DFT results

We ran r2SCAN on ZnO (#186) (remark: signs depend on the cell's orientation) and found that its second-order nonlinear coefficient d33 is -24.1 pm/V and its second-order nonlinear coefficient d31 is 11.0 pm/V. We ran r2SCAN on HgZn2Se3 (#9) (remark: signs depend on the cell's orientation) and found that its second-order nonlinear coefficient d33 is 67.1 pm/V, its second-order nonlinear coefficient d11 is -51.1 pm/V, its second-order nonlinear coefficient d12 is 47.7 pm/V, its second-order nonlinear coefficient d31 is -34.1 pm/V, its second-order nonlinear coefficient d32 is -33.9 pm/V and its second-order nonlinear coefficient d13 is 0.62 pm/V. We ran r2SCAN on HfTa(PO4)3 (R3c) (remark: signs depend on the cell's orientation) and found that its second-order nonlinear coefficient d33 is -1.32 pm/V, its second-order nonlinear coefficient d22 is 0.75 pm/V and its second-order nonlinear coefficient d31 is 0.45 pm/V. We ran r2SCAN on LaY3Sc4O12 (#6) (remark: signs depend on the cell's orientation) and found that its second-order nonlinear coefficient d11 is 0.62 pm/V, its second-order nonlinear coefficient d31 is -0.30 pm/V, its second-order nonlinear coefficient d12 is -0.29 pm/V, its second-order nonlinear coefficient d33 is 0.28 pm/V, its second-order nonlinear coefficient d13 is 0.03 pm/V and its second-order nonlinear coefficient d32 is 0.01 pm/V. We ran r2SCAN on Ga2Te3 (#109) (remark: signs depend on the cell's orientation) and found that its second-order nonlinear coefficient d33 is 10.4 pm/V and its second-order nonlinear coefficient d31 is -7.62 pm/V. We ran r2SCAN on Cu4ZrSe4 (#121) (remark: signs depend on the cell's orientation) and found that its second-order nonlinear coefficient d14 is -65.2 pm/V. We ran r2SCAN on W2MoSe4S2 (#156) (remark: signs depend on the cell's orientation) and found that its second-order nonlinear coefficient d22 is -19.6 pm/V, its second-order nonlinear coefficient d33 is -4.24 pm/V and its second-order nonlinear coefficient d31 is 3.47 pm/V. When Ba3Sr4(BO3)3F5 (#186) is calculated with r2SCAN (remark: signs depend on the cell's orientation), the second-order nonlinear coefficient d31 is -0.29 pm/V and the second-order nonlinear coefficient d33 is 0.07 pm/V. We ran r2SCAN on Na2MgGeO4 (#7) (remark: signs depend on the cell's orientation) and found that its second-order nonlinear coefficient d11 is 0.33 pm/V, its second-order nonlinear coefficient d32 is 0.31 pm/V, its second-order nonlinear coefficient d31 is -0.27 pm/V, its second-order nonlinear coefficient d13 is -0.10 pm/V, its second-order nonlinear coefficient d33 is -0.09 pm/V and its second-order nonlinear coefficient d12 is 0.00 pm/V. We ran r2SCAN on Zn3GaRhO6 (#160) (remark: signs depend on the cell's orientation) and found that its second-order nonlinear coefficient d31 is 2.65 pm/V, its second-order nonlinear coefficient d22 is 0.60 pm/V and its second-order nonlinear coefficient d33 is -0.01 pm/V. When CeHf3O8 (#1) is calculated with r2SCAN (remark: signs depend on the cell's orientation), the second-order nonlinear coefficient d22 is -11.3 pm/V, the second-order nonlinear coefficient d11 is 8.12 pm/V, the second-order nonlinear coefficient d23 is 5.44 pm/V, the second-order nonlinear coefficient d31 is -4.53 pm/V, the second-order nonlinear coefficient d16 is 4.04 pm/V and the second-order nonlinear coefficient d13 is -1.39 pm/V. We ran r2SCAN on Li2TaNbO6 (P4mm) (remark: signs depend on the cell's orientation) and found that its second-order nonlinear coefficient d33 is -8.24 pm/V and its second-order nonlinear coefficient d31 is -8.02 pm/V.